Ta5N6 (P63/mcm) by DFT (r2SCAN) (remark: the magnetic order is undecided) -> largest atomic moment 0.10 μB, magnetisation 0.06 T, size of the spin polarisation at Fermi level 38 %, lead of parallel spins over the best other order 1 meV per magnetic atom